Computed values

At the RPBE level, a single In atom adsorbed at an A-type, square-microfaceted step of Co(0001) shows a dNN(Co) at the step foot of 2.69 Å, a QTAIM charge at the foot of the step of 0.27 e and a Hirshfeld local magnetic moment magnitude at the bottom of the step of 0.12 μ_B.